antiperovskite Fe3RhN [Pm-3m] was studied in r2SCAN, where its ε″ (interband, 0.5 eV) equals 57, its ε″ (interband, 0.75 eV) equals 48, its ε″ (interband, 1 eV) equals 44, its ε″ (interband, 1.25 eV) equals 21, its ε″ (interband, 1.5 eV) equals 16 and its ε″ (interband, 2 eV) equals 18.
Mg2Au8Ga [Immm] was studied in r2SCAN, where its ε″ (interband, 0.5 eV) equals 84, its ε″ (interband, 0.75 eV) equals 48, its ε″ (interband, 1 eV) equals 39, its ε″ (interband, 1.25 eV) equals 37, its ε″ (interband, 1.5 eV) equals 24 and its ε″ (interband, 2 eV) equals 13.
HfTiSnC [P-6m2, no. 187] was studied in r2SCAN, where its ε″ (interband, 0.5 eV) equals 25, its ε″ (interband, 0.75 eV) equals 38, its ε″ (interband, 1 eV) equals 24, its ε″ (interband, 1.25 eV) equals 15, its ε″ (interband, 1.5 eV) equals 16 and its ε″ (interband, 2 eV) equals 17.
Within r2SCAN, NiB [I41/amd] is found to have an ε″ (interband, 3 eV) of 10 and an ε″ (interband, 5 eV) of 7.7.
Within r2SCAN, Ir5Sn6Bi [I4mm, no. 107] is found to have an ε″ (interband, 0.5 eV) of 21, an ε″ (interband, 0.75 eV) of 21, an ε″ (interband, 1 eV) of 18, an ε″ (interband, 1.25 eV) of 26, an ε″ (interband, 1.5 eV) of 30 and an ε″ (interband, 2 eV) of 24.
Li2ZnSn [Fm-3m, no. 225] was studied in r2SCAN, where its ε″ (interband, 3 eV) equals 7.5 and its ε″ (interband, 5 eV) equals 4.2.
Sc2InSe [R3m, no. 160] was studied in r2SCAN, where its ε″ (interband, 0.5 eV) equals 63, its ε″ (interband, 0.75 eV) equals 27, its ε″ (interband, 1 eV) equals 19, its ε″ (interband, 1.25 eV) equals 21, its ε″ (interband, 1.5 eV) equals 21 and its ε″ (interband, 2 eV) equals 15.
Within r2SCAN, LaAuGe [P63mc] is found to have an ε″ (interband, 3 eV) of 13 and an ε″ (interband, 5 eV) of 9.3.
Within r2SCAN, CaGa2Al [Pnma, no. 62] is found to have an ε″ (interband, 0.5 eV) of 22, an ε″ (interband, 0.75 eV) of 17, an ε″ (interband, 1 eV) of 21, an ε″ (interband, 1.25 eV) of 26, an ε″ (interband, 1.5 eV) of 22 and an ε″ (interband, 2 eV) of 23.
Pd3AuAs8 [R-3, no. 148] was studied in r2SCAN, where its ε″ (interband, 0.5 eV) equals 17, its ε″ (interband, 0.75 eV) equals 22, its ε″ (interband, 1 eV) equals 23, its ε″ (interband, 1.25 eV) equals 32, its ε″ (interband, 1.5 eV) equals 28 and its ε″ (interband, 2 eV) equals 33.
Within r2SCAN, Sr2InGa7 [P-4m2] is found to have an ε″ (interband, 0.5 eV) of 54, an ε″ (interband, 0.75 eV) of 30, an ε″ (interband, 1 eV) of 17, an ε″ (interband, 1.25 eV) of 18, an ε″ (interband, 1.5 eV) of 25 and an ε″ (interband, 2 eV) of 27.
La2Au15Sn2 [R-3m, no. 166] was studied in r2SCAN, where its ε″ (interband, 3 eV) equals 11 and its ε″ (interband, 5 eV) equals 5.9.
BaBiSb [Cmcm, no. 63] was studied in r2SCAN+rVV10, where its ε″ (interband, 0.5 eV) equals 33, its ε″ (interband, 0.75 eV) equals 23, its ε″ (interband, 1 eV) equals 19, its ε″ (interband, 1.25 eV) equals 13, its ε″ (interband, 1.5 eV) equals 8.3 and its ε″ (interband, 2 eV) equals 8.1.
Within r2SCAN, SrMg9Zn2 [I41/amd, no. 141] is found to have an ε″ (interband, 3 eV) of 5.3 and an ε″ (interband, 5 eV) of 1.2.
TiV2W [Fm-3m, no. 225] was studied in r2SCAN, where its ε″ (interband, 3 eV) equals 20 and its ε″ (interband, 5 eV) equals 13.
Within r2SCAN, Zr6AlP2 [P-62m, no. 189] is found to have an ε″ (interband, 0.5 eV) of 42, an ε″ (interband, 0.75 eV) of 28, an ε″ (interband, 1 eV) of 31, an ε″ (interband, 1.25 eV) of 40, an ε″ (interband, 1.5 eV) of 39 and an ε″ (interband, 2 eV) of 25.
Ba2RhPtN [P4/mmm, no. 123] was studied in r2SCAN+rVV10, where its ε″ (interband, 0.5 eV) equals 88, its ε″ (interband, 0.75 eV) equals 21, its ε″ (interband, 1 eV) equals 13, its ε″ (interband, 1.25 eV) equals 13, its ε″ (interband, 1.5 eV) equals 12 and its ε″ (interband, 2 eV) equals 11.
V4Ru3Ir [Pmmm, no. 47] was studied in r2SCAN, where its ε″ (interband, 3 eV) equals 35 and its ε″ (interband, 5 eV) equals 11.
Ba2Pd2In [C2/c, no. 15] was studied in r2SCAN, where its ε″ (interband, 0.5 eV) equals 54, its ε″ (interband, 0.75 eV) equals 46, its ε″ (interband, 1 eV) equals 34, its ε″ (interband, 1.25 eV) equals 23, its ε″ (interband, 1.5 eV) equals 20 and its ε″ (interband, 2 eV) equals 13.
CaMgAl [Imma] was studied in r2SCAN, where its ε″ (interband, 0.5 eV) equals 62, its ε″ (interband, 0.75 eV) equals 46, its ε″ (interband, 1 eV) equals 33, its ε″ (interband, 1.25 eV) equals 24, its ε″ (interband, 1.5 eV) equals 16 and its ε″ (interband, 2 eV) equals 14.
ZrPd6Pt2 [C2/m, no. 12] was studied in r2SCAN, where its ε″ (interband, 3 eV) equals 16 and its ε″ (interband, 5 eV) equals 7.2.
Nb2FePd [P4/mmm, no. 123] was studied in r2SCAN, where its ε″ (interband, 3 eV) equals 18 and its ε″ (interband, 5 eV) equals 11.
Within r2SCAN, Ca3CuAl3Ge2 [P-62m, no. 189] is found to have an ε″ (interband, 3 eV) of 17 and an ε″ (interband, 5 eV) of 6.2.
Y5Pt2Ge5 [C2/m] was studied in r2SCAN, where its ε″ (interband, 0.5 eV) equals 45, its ε″ (interband, 0.75 eV) equals 42, its ε″ (interband, 1 eV) equals 31, its ε″ (interband, 1.25 eV) equals 25, its ε″ (interband, 1.5 eV) equals 23 and its ε″ (interband, 2 eV) equals 16.